Calculated properties

* baddeleyite-type HfO2, gold at an interstitial site, charge 0, spin 1/2, about C1 symmetry, nucleus: O with 3 Hf at 2.03 to 2.16 Å, 2.71 Å from the atom with the most spin: r2SCAN on HSE06 geometries (remark: this charge is never the stable one; in a test radical the isotropic part was over 25% off the all-electron value) a_iso(¹⁷O) -17.0 MHz, b(¹⁷O) in A∥ = a + 2b -8.30 MHz
* α-quartz SiO2 (P3221, no. 154), fluorine-for-oxygen substitution complexed with an aluminum-for-silicon substitution, charge -1, spin 1/2, about C1 symmetry, nucleus: O with 2 Si at 1.60 to 1.65 Å, 1.65 Å from the atom with the most spin: PBEsol on HSE06 geometries (remark: this charge is never the stable one) a_iso(¹⁷O) -64.8 MHz, b(¹⁷O) in A∥ = a + 2b -3.37 MHz, quadrupolar coupling constant χ of oxygen-17 -5.46 MHz, N↑ − N↓ in the atom's Voronoi cell 0.028 electrons
* alpha-Al2O3, magnesium-for-aluminum substitution, charge 0, spin 1/2, about C1 symmetry, nucleus: O with 3 Al at 1.87 to 2.05 Å and 1 Mg at 2.34 Å, with the most spin: hybrid DFT (HSE06) a_iso(¹⁷O) -49.6 MHz, b(¹⁷O) in A∥ = a + 2b -109 MHz, quadrupolar coupling constant χ of oxygen-17 -11.9 MHz, η 0.22, N↑ − N↓ in the atom's Voronoi cell 0.698 electrons, site-projected net spin of s character (PAW sphere) 0.011 electrons